Computed values

| Formula | Space group | Case | Functional | Remark | Result |
|---|---|---|---|---|---|
| monoclinic In₂Si₂O₇ (110) surface | C2/m | outermost layer 2 O, subsurface In, from the bulk band edges | DFT-HSE06 | - | electron affinity χ 3.89 eV |
| hexagonal DyMgIn (101̄0) surface | P6̄2m | outermost layer Mg, subsurface In | DFT-r2SCAN | - | work function φ 3.95 eV |
| orthorhombic Ca₄As₃ | Pbam | P at the As position, 8i position, fractional coordinates 0.16, 0.18, 0.23 | r²SCAN+rVV10 with HSE06 band edges | further charges may be stable | (2+/0) CTL above the VBM 0.15 eV; (2+/0) CTL below the CBM 0.97 eV |
| monoclinic PtSe₄ (100) surface | P2₁/c | outermost layer Se, subsurface Se and Pt | r²SCAN+rVV10 | - | work function φ 5.08 eV |
| orthorhombic Dy₂OS₂ | Pnma | S-on-O antisite defect | DFT-HSE06 | 4f levels left out | (2+/0) CTL above the VBM 1.05 eV; (2+/0) CTL below the CBM 2.08 eV |
| monoclinic RbHSO₄ | Pc | F at the O position, Wyckoff site 2a, (x, y, z) = (0.84, 0.49, 0.94), atomic chemical potentials minimizing the defect formation energy | r²SCAN with HSE06 band edges | - | midgap formation energy 1.30 eV |
| monoclinic Mg₃Se₂S | Cc | Li at the Mg position, position 4a, x/a = 0.02, y/b = 0.42, z/c = 0.01 | DFT-HSE06 | further charges may be stable | (0/-) CTL above the VBM 0.75 eV; (0/-) CTL below the CBM 3.10 eV |
| Pb₀.₆₃₆Zn₀.₃₆₄S | Fm3̄m | randomly mixed alloy | r²SCAN+rVV10 | The cell didn't keep the structure that is given, since its atoms moved up to 1.4 Å from their sites, so its values are those of a distorted form | formation enthalpy -0.65 eV per atom |
| 1T-ZrSe₂ | P3̄m1 | H interstitial, under the most favorable growth conditions for the defect | r²SCAN+rVV10 with HSE06 band edges | - | defect formation energy ΔHD,q (q = +1, EF = EV) 0.80 eV; defect formation energy ΔHD,q (q = -1, EF = EV) 2.33 eV |
| wurtzite-derived Mg₂SbN₃ | - | Si at the Sb position, host decomposition products as atomic reservoirs | r²SCAN with HSE06 band edges | - | midgap formation energy 1.62 eV |
| monoclinic SrCaYRuO₆ (010) surface | Pc | outermost layer O, subsurface O and Ca | DFT-r2SCAN | - | site-projected magnetic moment of the outermost Ru atoms 1.37 Bohr magnetons |
| monoclinic Ba₅Co₅O₁₄ | C2 | - | r²SCAN+U | - | formation energy relative to the convex hull 2 meV atom⁻¹; density 6.06 g cm⁻³ |